DFT results

A cadmium-on-indium substitution (CdIn) in Al<sub>3</sub>InP<sub>4</sub> (space group R3m) (1 in every 4 substituted) was studied in HSE06 hybrid DFT (remark: doubtful), where its calculated widest gap near the Fermi level equals 1.537 eV, its net spin moment of the cell equals 0.000 μB and its largest spin moment on one atom equals 0.000 μB.

A neutral Al vacancy (site 1 of 4) in BaAl4Se7 (space group Pc) (24-atom cell) was studied in GGA-PBEsol, where its calculated widest gap near the Fermi level equals 1.088 eV and its calculated gap between filled and empty levels equals 0.095 eV.

Within GGA-PBEsol, Mn<sub>2</sub>CeSi<sub>2</sub> (space group I4/mmm) is found to have a volume of 15.6 Å³/atom.

A neutral B vacancy (site 2 of 5) in InB5P3As3 (space group Cm) (36-atom cell, from the pure elements) was studied in TPSS (remark: doubtful: it includes the strain energy of another functional's geometry), where its formation energy equals -0.30 eV.